DFT results

At the transition-state theory on r²SCAN+rVV10 (no better than guessing on published processes) level, the initial uptake of (cyclopentadienyl)tris(dimethylamido)hafnium after the inhibitor methanesulfonic acid (100 Pa; a full layer wherever it stays) on bare W(110) vs. a-SiO2 (4.1 OH/nm²) (precursor partial pressure 10 Pa) (remark: this method missed its lab check on sticking probabilities; first steps on ideal surfaces, not a film's selectivity; one patch of a glass that a learned potential made; the limits are for a further step that takes 1 s or no time; the slab has a lower form; this approach missed its lab check on selectivity; uptake on SiO2 is rough; uptake on W(110) is rough) shows a lower estimate of log10 of the relative uptake rate, W(110) vs. SiO2, at T = 150 °C of -0.7, a lower estimate of log10 of the relative uptake rate, W(110) vs. SiO2, at T = 250 °C of -0.9, an upper bound on log10 of the uptake-rate ratio, W(110) to SiO2, at 150 °C of 9.6 and an upper bound on log10 of the uptake-rate ratio, W(110) to SiO2, at 250 °C of 7.4.